{"formula": "orthorhombic Sr₆Ag₂In", "sg": "Immm, #71", "xc": "DFT (r2SCAN)", "mean Sr Bader volume [Å3]": 28.0, "mean Ag Bader volume [Å3]": 46.9, "mean In Bader volume [Å3]": 70.3}
{"formula": "monoclinic Ca₃Ru₂Ge₄", "sg": "C2/m, #12", "xc": "DFT (r2SCAN)", "mean Ca Bader volume [Å3]": 13.9, "mean Ru Bader volume [Å3]": 22.6, "mean Ge Bader volume [Å3]": 24.8}